{"compound": "interstitial C near the interface of SiO2 on 4H-SiC(1-100)", "system": "1.0 Å into the amorphous SiO2 from interface 2, bonded to 1 C + 3 Si at charge +2, bonded to 1 C + 2 Si at charge -2", "method": "TASK", "remark": "one site in one model; one charge is only metastable; includes a wider rearrangement of the stack; the defect moves or rebonds away from this site; not converged with the cell's size; its depth differs with its charge; the same calculation in HSE06 missed its lab check", "0/-2 trap level above the valence band edge of 4H-SiC [eV]": 3.54}